Calculated properties

## HgPuO₄ in P2₁/c
r2SCAN+U results
magnetic moment: 0.33 Bohr magnetons per atom

## La₄RuAl in C2/c
DFT-r2SCAN results
magnetic moment: 0.08 Bohr magnetons per atom

## Ra₂Cu₂PuS₅ in C2/m
r2SCAN+rVV10 results
magnetic moment: 0.40 Bohr magnetons per atom

## Na₂RuH₂F₈ in C2/m
DFT-r2SCAN results
magnetic moment: 0.00 Bohr magnetons per atom

## NiPd₂O₂(SeO₄) in C2/c
r2SCAN+U results
magnetic moment: 0.00 Bohr magnetons per atom

## Rb₃HgPd₂F₉ in P-3m1
DFT-r2SCAN results
magnetic moment: 0.00 Bohr magnetons per atom

## La₃Mg in Pm-3m
DFT-r2SCAN results
magnetic moment: 0.00 Bohr magnetons per atom

## Cr₂Ni₉Ir in P-1
DFT-r2SCAN results
magnetic moment: 0.41 Bohr magnetons per atom

## Ba₂ZnNpO₆ in Fm-3m
DFT-r2SCAN results
magnetic moment: 0.00 Bohr magnetons per atom

## Nb2Fe3Pt4 in C2/m
DFT-r2SCAN results
magnetic moment: 0.91 Bohr magnetons per atom

## Yb₂FeAl₃ in R-3m
DFT-r2SCAN results
magnetic moment: 0.41 Bohr magnetons per atom

## FeTa2O6 in Pbcn
r2SCAN+U results
magnetic moment: 0.44 Bohr magnetons per atom

## YCoRh₂C in P4/mmm
DFT-r2SCAN results
magnetic moment: 0.00 Bohr magnetons per atom

## CuHfF₆ in I4/mmm
r2SCAN+U results
magnetic moment: 0.00 Bohr magnetons per atom

## Tl₅Pu₃O₁₂ in P-62m
r2SCAN+U results
magnetic moment: 0.25 Bohr magnetons per atom

## KCoSbF₆ in P3
r2SCAN+U results
magnetic moment: 0.33 Bohr magnetons per atom